Computed values

Ti3V3C2N4 in C2/m, +1.2% biaxial strain in the (001) plane by DFT-PBE -> D(E) averaged from about 0.4 eV below to about 0.4 eV above E_F 0.522 states/eV per atom, energy relative to the unstrained structure 4.517 meV/atom, direction-averaged in-plane stress σ_ip (positive for tension) 6.494 GPa
MgPbZrHfO₆ in I4̄ by DFT-PBE (remark: doubtful: it includes the strain energy of another functional's geometry) -> ΔH_f -2.66 eV/atom